DFT results

## the reaction Ir(EtCp)(chd)* + O* → Ir(EtCp)* + cyclo[CH(O)CHCH2CH2CHCH]* on Ir(111) precovered with 5.0 O per nm², 1.61 nm² cell, chd: 1,3-cyclohexadiene
RPBE//rev-vdW-DF2 results
remark: an adsorbed state may be short-lived; the barrier may be too high, as the path starts above the reactants' lowest state; a lower path, on which other bonds change too, may exist; the barrier may be too low, as DFT didn't follow the whole path; the path may rise further; only an estimate, as no saddle converged
reaction barrier referenced to the separately adsorbed reactants: 3.12 eV

## NH3* + Br* → NH2* + HBr* over Mo(321) at an Br precoverage of 6.3 per nm², A = 1.11 nm²
optB88-vdW//rev-vdW-DF2 results
remark: the same calculation in rev-vdW-DF2 missed its lab check on clean surfaces' barriers; the layer rearranges into a higher form than its reference, and a lower one may exist
reaction barrier referenced to the separately adsorbed reactants: 1.70 eV

## the reaction MoO2Cl2* + SiI3* → MoO2Cl* + SiClI3* on Mo/Si-terminated tetragonal MoSi2(110)
RPBE//rev-vdW-DF2 results
reaction barrier referenced to the separately adsorbed reactants: 1.10 eV

## *CH3C(O)CHCHCHCH + *O → *CH2C(O)CHCHCHCH + *OH on Pt(111)
optB88-vdW//rev-vdW-DF2 results
remark: the same calculation in rev-vdW-DF2 missed its lab check; the barrier may be too low, as DFT didn't follow the whole path
reaction barrier referenced to the separately adsorbed reactants: 1.17 eV

## AlI2_ads + CuI_ads → AlI3_ads + Cu_ads on mixed Al/Cu-terminated η2-CuAl(001) (b < c < a)
optB88-vdW//rev-vdW-DF2 results
remark: the same calculation in rev-vdW-DF2 missed its lab check; a lower path, on which other bonds change too, may exist
reaction barrier referenced to the separately adsorbed reactants: 0.79 eV

## reaction CpZrCl3* + AlI3* → CpZrCl2* + AlClI3* on the Al-terminated ZrAl3(110) surface (D0_23 structure)
optB88-vdW//rev-vdW-DF2 results
remark: the same calculation in rev-vdW-DF2 missed its lab check; the saddle has no imaginary mode on a rigid slab; the saddle is mainly another motion than the bond's breaking; further bonds break past the saddle; the top lies below the separated reactants or products
reaction barrier referenced to the separately adsorbed reactants: 0.38 eV

## *CHCHCCHCH + *O → *CHCHCCHC + *OH on Rh(100)
r2SCAN+rVV10//rev-vdW-DF2 results
remark: the same calculation in rev-vdW-DF2 missed its lab check
reaction barrier referenced to the separately adsorbed reactants: 0.85 eV

## reaction Ru(Me-amd)2(CO)2* + O* → Ru(Me-amd)(CO)2* + CH3NC(CH3)(O)NCH3* on Ru(0001) precovered with 7.5 O per nm², 1.59 nm² cell, Me-amd: N,N'-dimethylacetamidinate
RPBE//rev-vdW-DF2 results
remark: the barrier may be far too high, as the path may not begin at the reactant's lowest pose; the barrier may be too low, as DFT didn't follow the whole path; a lower path may have been missed; only an estimate, as no saddle converged
reaction barrier referenced to the separately adsorbed reactants: 3.10 eV

## reaction Ni(CH3CH(CH2)CH3)Cl* + H* → NiCl* + CH3CH(CH3)CH3* on Al-terminated NiAl(100)
RPBE//rev-vdW-DF2 results
reaction barrier referenced to the separately adsorbed reactants: 0.73 eV

## reaction HfCpCl3* + H* → HfCpCl2* + HCl* on Hf/N-terminated HfN(100)
optB88-vdW//rev-vdW-DF2 results
remark: the same calculation in rev-vdW-DF2 missed its lab check; freeing the products takes more than this barrier; only an estimate, as no saddle converged; a reactant or product has no intact minimum
reaction barrier referenced to the separately adsorbed reactants: 2.80 eV

## reaction Ni(tmeda)Cl* + Al(CH3)3Cl* → Ni(tmeda)(CH3)Cl* + Al(CH3)2Cl* on Al-terminated Ni2Al3(10-11), tmeda: tetramethylethylenediamine
RPBE//rev-vdW-DF2 results
reaction barrier referenced to the separately adsorbed reactants: 1.49 eV

## *WO(C2H5)Cl3 + *H → *WOCl3 + *C2H6 on W(110)
optB88-vdW//rev-vdW-DF2 results
remark: the same calculation in rev-vdW-DF2 missed its lab check; a lower path, on which other bonds change too, may exist; the barrier may be far too high, as the path may not begin at the reactant's lowest pose
reaction barrier referenced to the separately adsorbed reactants: 1.33 eV

## reaction H2O* + O* → 2 OH* on Al/Cu-terminated θ-CuAl2(101)
optB88-vdW//rev-vdW-DF2 results
remark: the same calculation in rev-vdW-DF2 missed its lab check
reaction barrier referenced to the separately adsorbed reactants: 0.15 eV

## reaction Ni(CH2CHCH2)2* + H* → Ni(CH2CHCH2)* + CH3CHCH2* on Ni/Si-terminated NiSi(111) precovered with 2.6 H per nm², A = 1.16 nm²
optB88-vdW//rev-vdW-DF2 results
remark: the same calculation in rev-vdW-DF2 missed its lab check on clean surfaces' barriers; the layer rearranges into a higher form than its reference, and a lower one may exist
reaction barrier referenced to the separately adsorbed reactants: 0.63 eV
change in transition-state energy from the clean surface, with both energies relative to the gas: 0.37 eV